{"compound": "lithium calcium yttrium sulfide LiCa2Y3S6", "space_group": "C2/m", "method": "WC", "volume per atom [Å³/atom]": 20.7}